Computed values

Pd5Mg (P-62m) by DFT (r2SCAN) => elastic constant C33 235.5 GPa, elastic constant C44 42.92 GPa, Poisson's ratio (Hill average) 0.362, longitudinal speed of sound in a polycrystal 4.628 km/s, transverse speed of sound in a polycrystal 2.150 km/s, elastic Debye temperature 291.5 K
Li₂CdSiTe₄ (I4̄2m, tetragonal), uniaxial strain ∥ [001]: -0.75% by hybrid DFT (HSE06) => calculated band gap 2.1 eV
Fe₉Al₈In₄ (P1, triclinic), (100) in-plane biaxial strain of +2.25% by WC => density of states within about 0.4 eV of the Fermi level 0.636 states/eV per atom, spin polarisation near the Fermi level -37.84 %, largest spin moment on one atom 2.091 μB
Rh₂CoAl₃ (P4/mmm, tetragonal) by hybrid DFT (HSE06) => density of states within about 0.2 eV of the Fermi level 0.187 states/eV per atom, spin polarisation near the Fermi level 39.14 %, largest spin moment on one atom 1.161 μB
ZnS (zinc(II) sulfide) (P6₃mc, hexagonal), under uniaxial strain of +2.4% in the [112̄0] direction, other dimensions fixed by DFT (PBEsol) => calculated smallest direct gap 1.957 eV; vs lab value: unstrained ZnS (sphalerite, F-43m): band gap 3.6 eV
K₂Ge₂F₄ICl (Pm, monoclinic) by DFT (PBEsol) => volume 25 Å³/atom
C₉H₆FNO₃Te (P1̄, triclinic) by HSE12s => calculated smallest direct gap 2.607 eV
BeCd₃Te₃S (R3m, rhombohedral) by PET-OMAD-S (machine-learned potential) => elastic constant C44 14.26 GPa, Poisson's ratio (Hill average) 0.346, longitudinal speed of sound in a polycrystal 3.547 km/s, transverse speed of sound in a polycrystal 1.723 km/s, elastic Debye temperature 189.1 K
Hf₃MoC₄ (I4/mmm, tetragonal) by DFT (r2SCAN) => formation energy -0.8 eV/atom
ZrIrZn5 (P4/mmm) by hybrid DFT (HSE06) => calculated band gap 0.0 eV
Zn6N (P-31m), on the lattice of Cr6N by DFT (PBEsol) => density of states within about 0.2 eV of the Fermi level 0.458 states/eV per atom
NaCl₃ (sodium trichloride) (R3̄m, rhombohedral) by PET-OMat-S (machine-learned potential) => volume 31 Å³/atom
D019 WCo3 (P63/mmc), -2.4% biaxial strain in the (0001) plane by MS-PBEl => density of states within about 0.2 eV of the Fermi level 0.616 states/eV per atom, spin polarisation near the Fermi level 19.78 %, largest spin moment on one atom 0.541 μB
CsKH₂Cl₄ (I422, tetragonal) by DFT (PBEsol) => elastic constant C11 17.10 GPa, elastic constant C12 18.50 GPa, elastic constant C13 8.76 GPa, elastic constant C33 19.50 GPa, elastic constant C44 4.54 GPa
Ca₄HfPtO₈ (P2/m, monoclinic) by r²SCANh => calculated smallest direct gap 2.738 eV, median energy of the optical transitions 9.474 eV
NbMoTe₄ (Amm2, orthorhombic), uniaxial strain ∥ [100]: +1.6% by r²SCAN+rVV10 => longest distance from Nb to its first shell of neighbours 2.793 Å, mean transverse strain -0.516 %